Computed values

formula; symmetry; system; functional; remark; result
amorphous InGaZnO4 of low density (5.24 g/cm³); -; "O atom (bonded to 1 In and 2 Ga; 3.14 Å from the defect) at an O vacancy holding one H (charge -1; as H on metal; the missing O was bonded to 1 Ga and 2 Zn; nearest metals Zn at 1.6 Å, Ga at 1.7 Å, Zn at 2.1 Å, Zn at 2.8 Å and Zn at 3.7 Å)"; r²SCAN; "such values missed their lab check; a learned potential made the glass; it may ionize in a larger cell; metals trap two of the electrons, and in HSE06 such forms are almost never as stable as charge +1"; "C_Q (e²qQ/h) of ¹⁷O 5.37 MHz; ηQ 0.36"
reaction Mo((CH3)3CN)2(N(CH3)2)2* → Mo((CH3)3CN)(N(CH3)2)2* + (CH3)3CN* on Mo(110) precovered with 3.4 C2H5 per nm²; -; 1.75 nm² cell; harmonic transition-state theory on r²SCAN+rVV10//rev-vdW-DF2; "the same calculation in rev-vdW-DF2 missed its lab check on clean surfaces' barriers; may be too fast, as any rise to the separated fragments isn't counted"; decadic logarithm of the reactive sticking coefficient at 300 °C in the absence of blocking by the layer 0.0
NHCHCHNH* on Al/Ni-terminated NiAl(110); -; -; r²SCAN+rVV10//rev-vdW-DF2; the same calculation in rev-vdW-DF2 missed its lab check on binding energies; "adsorption Gibbs free energy ΔG_ads(T, p) at T = 200 °C and p = 10 Pa, harmonic approximation -1.14 eV; adsorption Gibbs free energy ΔG_ads(T, p) at T = 300 °C and p = 10 Pa, harmonic approximation -0.84 eV; adsorption Gibbs free energy ΔG_ads(T, p) at T = 400 °C and p = 10 Pa, harmonic approximation -0.54 eV"
wz-ZnO with a cation-site Cd concentration of 41.7%; -; stress-free, one quasi-random Zn28Cd20O48 cell; r²SCAN; not checked against measurements; "a lattice parameter 3.391 Å; c lattice parameter 5.413 Å"
a-Al2O3 with OH coverage of 7.2 nm⁻²; -; O atom (bonded to C and Ti, and to Al of the surface) of intact adsorbed Ti(OMe)4, coverage 0.90 per nm²; r²SCAN+rVV10; "one small patch, and a learned potential made the glass; the surface is metastable, as it has a lower form"; "r(O-C) 1.44 Å; r(O-Ti) 1.95 Å; interatomic distance of the O-Al bond (adsorbate to substrate) 1.88 Å; height above the topmost non-hydrogen atom of the adsorbate-free surface -0.1 Å"
amorphous In-Ga-Zn oxide (In:Ga:Zn = 5:1:3); -; "In atom (bonded to 5 O; to 6 O without the defect; 3.66 Å from the defect) at interstitial H (charge -1; as H on metal; nearest metals In at 1.8 Å, Ga at 2.0 Å, Ga at 2.6 Å, Zn at 2.8 Å and In at 3.4 Å)"; r²SCAN; "not checked against measurements; a learned potential made the glass; usually not the lowest form at this charge; without the cell's charged background, about 0.2 eV higher per unit of positive charge; with the core hole its sign may differ"; "initial-state In 1s core-level shift (CLS) from the mean In binding energy in the defect-free film -0.11 eV; defect-induced initial-state shift in the In 1s binding energy of the same atom -0.17 eV"
a free-standing (110) film of 8 cation layers cut from polar orthorhombic (Pca21) HfO2; -; polar axis c, with 5 H2O taken up on each face per 36 Å² cell; PBEsol on r²SCAN+rVV10 geometries; the same calculation in r2SCAN+rVV10 missed its lab check; "surface energy per unit area (mean of both faces, relative to the crystal and free H2O at 0 K) -1.0 J m⁻²; energy of adsorption on the initially bare film, per H2O (negative when energetically favoured) -1.225 eV"
SiO2 (amorphous, OH-terminated, rearranged) with F substituted for OH at an areal density of 1.4 nm⁻²; -; reaction OH(surface) + 1/2 F2(g) → F(surface) + 1/2 O2(g) + 1/2 H2(g), 1.45 nm² cell; r²SCAN+rVV10; "not checked against measurements; one patch of a glass that a learned potential made"; cumulative average reaction energy up to this coverage, starting from zero -0.70 eV
reaction [MnCl(H2O)5]⁺ + Cl⁻ ⇌ [MnCl2(H2O)4] + H2O in aqueous solution; -; -; LC-ωPBE-D3(BJ)/SMD//B3LYP-D4 with no outer waters; "the same calculation in ωB97M-V/SMD missed its lab check; the method's mean absolute error on like measurements is 8.8 log units"; log10 of the complex formation constant at 25 °C 6.3
an isolated pair of neutral Cd and Ta atoms; -; lowest electronic state found; scalar-relativistic r²SCAN; -; "gap from the lowest to the next electron configuration found with the atoms 1 Å apart 0.27 eV; gap from the lowest to the next electron configuration found with the atoms 1.1 Å apart 0.57 eV; gap from the lowest to the next electron configuration found with the atoms 1.2 Å apart 0.88 eV; gap from the lowest to the next electron configuration found with the atoms 1.8 Å apart 0.71 eV; gap from the lowest to the next electron configuration found with the atoms 2 Å apart 0.46 eV; gap from the lowest to the next electron configuration found with the atoms 2.2 Å apart 0.14 eV"
the gas-phase reaction CH3CH2SH + Si(NH2)(OSiH3)3 → NH3 + Si(OSiH3)3(SCH2CH3); -; "second reactant: a molecular model of an amino group on oxide; surface modeled: silicon oxynitride"; PW6B95-D3(BJ)//ωB97X-D3(BJ); not checked against measurements; enthalpy change of the reaction at 298 K 5.3 kJ mol⁻¹
one Sn atom on suspended single-layer 1H-MoSe2 with a vacancy cluster of one Mo plus three nearest-neighbour Se atoms, cut from the top face; -; at the transition state for passing through; r²SCAN+rVV10; the top is a crossing of two electronic states; E_def of the sheet 1.64 eV
reaction RuCp2(g) + 10 (CH3)2NNH2(g) → Ru(s) + 10 CH3NCH2(g) + 10 HCN(g) + 15 H2(g); -; -; CCSD(T) with measured sublimation enthalpies; -; ΔH_rxn(298 K) 11.03 eV
(Be, Sn)-codoped w-AlN with Be on 25% and Sn on 25% of cation sites; -; stress-free, one quasi-random Al24Be12Sn12N48 cell; r²SCAN+rVV10; -; "mean BEC of N perpendicular to c -2.55 e; Z*33(N), mean, with axis 3 along c -2.74 e"
gas-phase reaction Ti(NMe2)2(OiPr)2 → Ti(NMe2)(OiPr)2 + NMe2; -; -; ωB97M-V//PBE0-D3(BJ); "not checked against measurements; unsure, as CCSD(T) disagrees"; "bond dissociation enthalpy (BDE) at 298 K 291.3 kJ mol⁻¹; ΔG (298 K, 1 bar) 231 kJ mol⁻¹; ΔG (500 K, 1 bar) 190 kJ mol⁻¹; ΔG (700 K, 1 bar) 149 kJ mol⁻¹"
AbA CaC configuration of single-layer MoSSe atop single-layer MoSe2 with the S face of the S-Mo-Se sandwich in contact; -; sites lettered from the bottom, anions in capitals, strained to a common lattice; r²SCAN+rVV10; not checked against measurements; "total energy referenced to the AbA BcB-stacked structure 5.50 meV per unit cell; vertical separation between the closest atomic planes of neighboring layers 3.181 Å; electrostatic potential step Δφ across the slab (vacuum above minus below) 695.8 mV; interlayer C-mode frequency (rigid-layer approximation) 16.8 cm⁻¹; rigid-layer compressional mode frequency 30.4 cm⁻¹; net electron gain of the top layer from the bottom layer 1.22 ×10¹² cm⁻²"
wurtzite aluminium nitride; -; complex formed by a Ge-for-Al substitution and an O-for-N substitution, in its lowest form at each charge; r²SCAN; "the pair may not be bound; not checked against measurements"; "lowest principal elastic dipole moment at charge +2 and EF = Ev (positive sign: defect expands the lattice) -5.3 eV; median eigenvalue of Pij for q = +2 and EF = Ev (positive = lattice expansion) -5.3 eV; maximum principal elastic dipole, charge +2, EF − E_VBM = 0 (positive for expansion) 13.5 eV"
a-InZnO (In:Zn = 1:3); -; "H atom (neighbours Zn at 1.64 Å (which has 3 O), Zn at 1.75 Å (3 O); nearest O at 2.64 and 2.97 Å) at an O vacancy holding one H (charge +1; as H on metal; the missing O was bonded to 4 Zn; nearest metals Zn at 1.7 Å, Zn at 2.0 Å, Zn at 2.4 Å, Zn at 2.6 Å and Zn at 3.4 Å)"; HSE06 on r²SCAN geometries; "such values missed their lab check, which had only other elements; a learned potential made the glass; includes a lasting rearrangement of the glass"; "C_Q(²H) 0.047 MHz; ηQ 0.73"
lone Pd atom on a free-standing 1H-MoS2 sheet, one layer thick, with Re substituting for one Mo; -; where it lands, in a periodic sheet of 81 atoms; r²SCAN+rVV10; the spin state depends on the k-mesh; "top filled electronic level, measured from the vacuum level on the side where the atom sits -4.41 eV; LUMO energy relative to the vacuum level on the atom's side -4.23 eV"
monoclinic HfO2 (P21/c) alloyed with La and Ta at 3.12% and 3.12% of the metal sites, respectively; -; stress-free, one quasi-random Hf30LaTaO64 cell; GGA-PBEsol; not checked against measurements; ΔE vs. Pca2_1 -51.0 meV per formula unit
α-diarsenic tritelluride; -; Ru-for-As substitution, on the 4i site with 6 Te neighbours at a mean 2.87 Å; DD-RSH-CAM; "a further charge may be stable; this method missed its lab check"; "q_max (stable charge states) 0.00 e; lowest stable defect charge state -1 e"
gaseous Zr(NH2)2⁺; -; doublet, cation of: diamidozirconium; ωB97X-D3(BJ); -; "Hirshfeld charge on Zr 1.05 e; Hirshfeld charge per amido ligand -0.02 e; Hirshfeld spin population ρ_spin(Zr) 0.97; Hirshfeld spin population on each NH2 ligand 0.02"
amorphous In2O3; -; In atom (bonded to 4 O at 2.02 to 2.15 Å), defect-free, quenched sample 2; LAK on r²SCAN geometries; "such values missed their lab check, which had only other elements; a learned potential made the glass"; ¹¹⁵In nuclear quadrupole coupling constant (C_Q) 190 MHz
gas-phase reaction SbEt3 + H2O → SbEt2(OH) + C2H6; -; -; transition-state theory on PBE0-D3(BJ); "not checked against measurements; the barrier from the reactants' complex may be much higher"; "log10 of the effective first-order rate constant in s⁻¹ for 100 Pa of coreactant at 200 °C -16.8; log10 of the effective first-order rate constant in s⁻¹ for 100 Pa of coreactant at 300 °C -13.3; log10 of the effective first-order rate constant in s⁻¹ for 100 Pa of coreactant at 400 °C -10.9"
Co(0001) (clean surface); -; ordered monolayer of the phosphonic acid C2H7O3P (R-PO(OH)2 → RPO3H* + ½ H2, R = ethyl), 3.17 molecules per nm², 1 per cell; rev-vdW-DF2; this kind of calculation missed its lab check; coating thickness t (highest atom of the surface before coating to highest atom of the monolayer, H ignored) 4.4 Å
reaction MoOCl4* + Si* → MoOCl3* + SiCl* on Mo/Si-terminated tetragonal MoSi2(110); -; -; r²SCAN+rVV10//rev-vdW-DF2; this method puts whole depositions too far uphill; reaction energy for separately adsorbed reactants and products -0.43 eV
F-43m 3C-SiC with Al impurities filling 6.25% of the C sites (N_Al = 3.0×10²¹ cm⁻³); -; periodic array of neutral dopants, at the undoped r2SCAN lattice, no spin-orbit coupling; HSE06 on r²SCAN geometries; "not checked against measurements; the valence band edge is ill-defined"; "shift due to doping of the lowest-energy majority-spin level arising from the splitting of the valence band maximum (VBM) -0.584 eV; majority-spin spectral weight of the lowest VBM sublevel 61 %; doping-induced energy shift of the second-lowest VBM sublevel, majority spin 1.423 eV; 2nd-lowest Ev sublevel spectral weight (majority spin) 32 %"
Sr (single atom) / free-standing pristine 1L 1H-TaS2; -; -; RPBE on rev-vdW-DF2 geometries; the same calculation in r2SCAN+rVV10 missed its lab check; "−ΔE_ads at the most stable site, relative to the free atom 4.11 eV; energy at the top of the pass-through barrier, relative to the atom far from the sheet 2.45 eV"
4H-carborundum; -; complex formed by the H interstitial and the O interstitial, 4H polytype, charge +1, on the C site with 4 Si at 1.88 to 1.90 Å, atom: Si with 1 O at 1.75 Å and 3 C at 1.82 to 1.86 Å, 1.7 Å from the defect; HSE06 ΔSCF on r²SCAN geometries; "such values missed their lab check; the frozen core may make Si's shifts 10 to 20% too large"; "ΔEB(Si 2p) relative to the same site in the perfect lattice 1.35 eV; Si 2p core-level shift with respect to the site-averaged pristine bulk value 1.37 eV"
gaseous IrCl(OH)⁺; -; singlet, cation of: chloro(hydroxo)iridium; r²SCAN-D4//ωB97X-D3(BJ); a ground state's spin is unsure; "triplet energy relative to the singlet (without ZPE) 0.13 eV; Eel(S = 2) − Eel(S = 0) 0.08 eV"
dinickel silicide; Pnma; substitutional O (O_Ni) in the off-centre configuration, the 4c Ni site whose nearest neighbor is Si at 2.29 Å; r²SCAN; not checked against measurements; "E_f − E_f,min for O sites, Ni-rich limit bounded by zero native defect formation energy 0.25 eV; E_f − E_f,min for O sites, Si-rich limit bounded by zero native defect formation energy 0.17 eV; E_f − E_f,min for O sites at mid-range chemical potentials 0.17 eV"
LaPdCd2; Cmcm; r2SCAN structure, axes a < c < b; r²SCAN + Boltzmann transport with a constant mean free path; "this method missed its lab check; so anisotropic that a polycrystal's value can lie far from the mean"; "single-band carrier concentration at 295 K from the absolute value of the mean RH 1.74 ×10²² cm⁻³; μH(295 K) per nm of mean free path 1.61 cm2/V·s"